Simulation summary

compound	space group	functional	remark	ΔE_mix vs. P63/mmc Mg and P63/mmc Li [meV per atom]
Li5Mg3	Cmmm, no. 65	PET-OMAD-S (machine-learned potential)	doubtful: the cell and its end members may not have kept one structure	-40.62